Simulation summary

r2SCAN+rVV10 run on a-Si3N4 slab terminated by NH2 (4.3 nm⁻²) and NH (4.3 nm⁻²), inhibitor layer of trichloro(propyl)silane (bound by Si(nPr)Cl3 + H* → SiC3H7Cl2* + HCl), 1.16 nm² cell, 0.9 molecules per nm² (remark: one patch of a glass that a learned potential made; sensitive to the site; the slab has a lower form) finished: average Si-N bond length to the surface = 1.66 angstrom, Bader charge of the largest adsorbed moiety of a molecule, averaged over the molecules = 0.75 e, inhibitor-induced change in the dipole moment of the cell, relative to the uninhibited surface, positive if its positive end points away from the surface = -0.27 e Å